Simulation summary

| Formula | Space group | Functional | Result |
|---|---|---|---|
| Cu(BF$_{4}$)F | P4/n, #85 | r²SCAN | density of states effective mass for electrons 9.9 m_0; effective density of states in the conduction band at 300 K 7.8e+20 cm⁻³; energy offset of the next same-spin conduction band 0.00 eV; valence-band hole effective mass 7.2 m_0; density of states effective mass of holes 13 m_0; N$_{v}$ at 300 K 1.2e+21 cm⁻³ |
| K$_{2}$CeScS$_{4}$ | P2/m, #10 | r²SCAN+rVV10 | density of states effective mass for electrons 0.74 m_0; effective density of states in the conduction band at 300 K 1.6e+19 cm⁻³; energy offset of the next same-spin conduction band 0.11 eV; separation between the spin-up and spin-down conduction band minima 0.06 eV; valence-band hole effective mass 32 m_0; density of states effective mass of holes 13 m_0 |